{"formula": "FeZrAs", "sg": "I4/mmm", "xc": "r²SCAN", "plasma frequency [eV]": 3.36, "rms Fermi velocity [×10⁵ m/s]": 4.32, "resistivity times mean free path [×10⁻¹⁶ Ω m²]": 19.8, "lowest plasma frequency [eV]": 3.10, "highest plasma frequency [eV]": 3.48, "resistivity times mean free path along best axis [×10⁻¹⁶ Ω m²]": 18.9}
{"formula": "Fe2Y5Ca2", "sg": "Cmce", "xc": "r²SCAN", "computed band gap [eV]": 0.0}
{"formula": "AlPtNb6", "sg": "Pm-3", "xc": "r²SCAN", "states at the Fermi level [per eV per atom]": 1.33}
{"formula": "RhYCa2Sr", "sg": "P4/mmm", "xc": "r²SCAN", "unscreened plasma energy of free electrons [eV]": 3.12, "lowest plasmon [eV]": 9.63, "plasmonic quality −ε1/ε2 at 633 nm": 0.30, "sunlight absorbed by an opaque piece [%]": 42, "daylight through a 10 nm film [%]": 40, "width of hyperbolic range [eV]": 0.00}
{"formula": "MgCa5Br12", "sg": "C2/m", "xc": "r2SCAN with spin–orbit coupling", "valence spin splitting [meV]": 0.00, "valence spin splitting coefficient α [eV Å]": 0.00, "conduction spin splitting [meV]": 0.00, "conduction spin splitting coefficient α [eV Å]": 0.00}
{"formula": "In4Mg4Ca3", "sg": "Immm", "xc": "r²SCAN", "colour CIELAB (L*)": 85, "colour CIELAB (a*)": -2, "colour CIELAB (b*)": 2, "colour CIELAB (C*)": 3}
{"formula": "V3Rb2F8", "sg": "C2/m", "xc": "r2SCAN+U", "hole mass (along b) [m_e]": 14}
{"formula": "InBa2KI6", "sg": "R3", "xc": "r2SCAN+rVV10", "nearest neighbours (Ba–I) [Å]": 3.41, "nearest neighbours (K–I) [Å]": 3.45, "nearest neighbours (In–I) [Å]": 3.46}
{"formula": "ZrNiZn11", "sg": "C2/m", "xc": "r²SCAN", "interband ε2 (0.5 eV)": 78, "interband ε2 (0.75 eV)": 61, "interband ε2 (1 eV)": 41, "interband ε2 (1.25 eV)": 29, "interband ε2 (1.5 eV)": 20, "interband ε2 (2 eV)": 20}
{"formula": "Be5Rh3", "sg": "Cmmm", "xc": "r²SCAN", "mean Bader basin volume (Rh) [Å³]": 22.7, "mean Bader basin volume (Be) [Å³]": 2.4}
{"formula": "InCaCsCl6", "sg": "P312", "xc": "r2SCAN+rVV10", "hole mass (in the ab plane) [m_e]": 19, "hole mass (along c) [m_e]": 30}
{"formula": "BaCoIrO6", "sg": "P312", "xc": "r2SCAN+U", "magnetic moment [μB/atom]": 0.0}
{"formula": "Mn4Si5O15", "sg": "P-1", "xc": "r2SCAN+U", "energy above hull [meV/atom]": 67, "density [g/cm³]": 3.59}
{"formula": "BaMg4Pd", "sg": "Pmma", "xc": "r²SCAN", "quadrupole coupling size (Pd) [MHz]": 66.4, "highest NQR line (Pd) [MHz]": 17.8}
{"formula": "K2TlVO4", "sg": "Pmmn", "xc": "r²SCAN", "energy above hull [meV/atom]": 0.0, "cohesive energy [eV/atom]": 4.62, "density [g/cm³]": 4.49, "formation energy with spin-orbit coupling [eV/atom]": -2.128}
{"formula": "C4H18Cl6Hg3N2O2S2", "sg": "P-1", "xc": "r2SCAN+rVV10 shifted to the HSE06 gap", "refractive index at 589 nm (at 47° from b)": 1.85, "refractive index at 589 nm (at 28° from c)": 1.92, "refractive index at 589 nm (nearly perpendicular to the bc plane)": 1.98}
{"formula": "Bi2Mg2KCs", "sg": "P4mm", "xc": "r2SCAN+rVV10", "mean Bader charge (Cs) [e]": 0.65, "mean Bader charge (K) [e]": 0.76, "mean Bader charge (Mg) [e]": 1.49, "mean Bader charge (Bi) [e]": -2.20}
{"formula": "Ga2Ca2Ge", "sg": "C2/m", "xc": "r²SCAN", "resistivity times mean free path along worst axis [×10⁻¹⁶ Ω m²]": 74.4}
{"formula": "AlScCO", "sg": "R-3m", "xc": "r2SCAN shifted to the HSE06 gap", "refractive index at 589 nm (across c)": 2.92, "refractive index at 589 nm (along c)": 2.76}
{"formula": "Ho2YbSe4", "sg": "Pnma", "xc": "r2SCAN+rVV10", "mean Bader basin volume (Ho) [Å³]": 15.9, "mean Bader basin volume (Yb) [Å³]": 16.8, "mean Bader basin volume (Se) [Å³]": 32.7}
{"formula": "Co2Y5O12", "sg": "P1", "xc": "HSE06", "computed least direct gap [eV]": 1.82}
{"formula": "PbCa3Na2O6", "sg": "C2/m", "xc": "r²SCAN", "computed least direct gap [eV]": 2.24, "computed band gap with spin-orbit coupling [eV]": 2.24}
{"formula": "La2PdGe2", "sg": "C2/m", "xc": "r²SCAN", "interband ε2 (0.5 eV)": 37, "interband ε2 (0.75 eV)": 26, "interband ε2 (1 eV)": 19, "interband ε2 (1.25 eV)": 18, "interband ε2 (1.5 eV)": 17, "interband ε2 (2 eV)": 17}
{"formula": "BiK2F8", "sg": "C2/m", "xc": "r²SCAN", "volume [Å³/atom]": 18}